Simulation summary

Crystal; Space group; Case; measured; Functional; Bulk modulus [GPa]
wurtzite magnesium oxide; -; -; MgO (Fm-3m): bulk modulus 162.8 GPa (298 K, isothermal); PET-MAD-S 1.6 (machine-learned potential); 115
LaAs; P63/mmc; started as NiAs type; LaAs (Fm-3m): bulk modulus 92 GPa; RPBE; 57